Simulation summary

amorphous InGaZnO4, O atom (bonded to 1 Ga and 3 Zn; 2.73 Å from the defect) at an O vacancy holding one H (charge -1; as H on metal; the missing O was bonded to 2 In and 2 Zn; nearest metals In at 2.0 Å, Zn at 2.0 Å, In at 2.5 Å, Zn at 2.8 Å and Ga at 3.6 Å) / HSE06 on r2SCAN geometries (remark: such values missed their lab check; a learned potential made the glass; it may ionize in a larger cell; metals trap two of the electrons, and in HSE06 such forms are almost never as stable as charge +1) / ¹⁷O quadrupolar coupling constant C_Q 3.70 MHz